Computed values

formula & system & theory & remark & result \\
\hline
bare Si(001)-(2×1) surface, biaxial strain +1.5% & reaction S (adatom) + Si (top layer) → S (top layer) + Si (adatom) (an adatom's exchange into the top layer), 2.44 nm² simulation cell & r2SCAN+rVV10 & not checked against measurements; a bare dimer is flat rather than buckled in some state; on this stretched face a flat dimer may be lower & energy change of the reaction 1.21 eV; ΔE to the best-site product found 0.90 eV \\
bare Cu(111) & reaction AlMe2(OiPr) → AlMe(OiPr)* + Me* (AlMe2(OiPr) = isopropoxodimethylaluminium), 0.88 nm² cell & RPBE//r2SCAN+rVV10 & not checked against measurements & final-state energy with products adsorbed, relative to reactants at infinite separation 0.61 eV \\
a-SiO$_2$ slab with 4.1 surface OH per nm² & reaction O-H* + Si(OH)(OtBu)3 → O-Si(OH)(OtBu)2* + tBuOH (Si(OH)(OtBu)3 = tris(tert-butoxy)(hydroxy)silane), 1.45 nm² periodic slab model & r2SCAN+rVV10 & not checked against measurements; one patch of a glass that a learned potential made; the slab has a lower form & final-state energy with products adsorbed, relative to reactants at infinite separation -1.56 eV; reaction energy from the separated reactants to the separated products -1.13 eV; desorption energy E$_{des}$ of the gas-phase product 0.43 eV \\
amorphous hydrogenated silicon carbonitride (a-SiCN:H) containing 39 at.% hydrogen (Si$_{36}$N$_{22}$C$_{28}$H$_{54}$ model) & reaction Si-C + CH3OH → Si-OCH3 + H-C of one molecule with one Si-C bond, lowest-lying among such bonds considered & r2SCAN+rVV10 & this method missed its lab check on reaction energies; the glass is a bond-switching model & overall reaction energy from the free gas molecule and guest-free glass to the product (negative if downhill) -2.24 eV \\
the reaction AlH* → Al* + H* on Al-terminated Al3Ti(110) & - & r2SCAN+rVV10//rev-vdW-DF2 & this method puts whole depositions too far uphill & reaction energy for separately adsorbed reactants and products 0.06 eV \\
bare AlN(10$\bar{1}$0) & reaction Zn (adatom) + Al (top layer) → Zn (top layer) + Al (adatom) (an adatom's exchange into the top layer), 1.23 nm² simulation cell & r2SCAN+rVV10 & not checked against measurements & energy change of the reaction 1.57 eV \\
a-Al$_2$O$_3$ slab with 7.2 surface OH per nm² & reaction O-H* + Mo(NtBu)2(NMe2)2 → O-Mo(NtBu)2(NMe2)* + HNMe2 (Mo(NtBu)2(NMe2)2 = bis(tert-butylimido)bis(dimethylamido)molybdenum) at a full inhibitor layer of ethanol (bound by EtOH + OH* → C2H5O* + H2O; 5.4 per nm²), 1.11 nm² periodic slab model & optB88-vdW//r2SCAN+rVV10 & not checked against measurements; a surface atom is drawn up, over an unknown barrier; one patch of a glass that a learned potential made; the slab has a lower form & final-state energy with products adsorbed, relative to reactants at infinite separation 0.69 eV \\
MoO$_2$(C$_2$H$_5$)F* dissociation into MoO$_2$F* and C$_2$H$_5$* on Mo(110) & - & r2SCAN+rVV10//rev-vdW-DF2 & this method puts whole depositions too far uphill & reaction energy for separately adsorbed reactants and products -0.56 eV \\
reaction cyclo[CH2CH2CHCHCH]* → CpH* + H* on N-terminated ε-TaN(10-11) & - & rev-vdW-DF2 & not checked against measurements & reaction energy for separately adsorbed reactants and products -0.82 eV \\
CH$_2$CHCH$_2$* → CH$_2$CH* + CH$_2$* reaction on nickel-terminated δ-Ni$_2$Si(100) (axes b < a < c) & - & optB88-vdW//rev-vdW-DF2 & not checked against measurements & reaction energy for separately adsorbed reactants and products 0.83 eV \\
CHOH* -> COH* + H* on γ-TiAl(110) with Al termination & - & RPBE//rev-vdW-DF2 & not checked against measurements & reaction energy for separately adsorbed reactants and products -0.51 eV \\
Cu2O(100) with 5.6 bridging OH per nm² (a model of copper's native oxide) & reaction C3H9OSi* + H2O → C3H10OSi + OH* at a full inhibitor layer of (dimethylamino)trimethylsilane (bound by SiMe3(NMe2) + H* → SiC3H9* + C2H7N; 2.8 per nm²), 1.43 nm² cell & rev-vdW-DF2//r2SCAN+rVV10 & r2SCAN+rVV10 missed its lab check on layers' densities and losses & reaction energy from the separated reactants to the separated products 0.22 eV \\